Calculated properties

Compound, Method, Remark, Valence band discontinuity ΔEv (positive if higher in the first layer) [eV]
"β-Al0.25In0.25Ga1.5O3–β-Ga2O3 heterointerface, (010) orientation, at the in-plane lattice constant of β-Al0.25Ga1.75O3", a dielectric-dependent hybrid+SOC, this method failed a lab check: barrier for holes, 0.058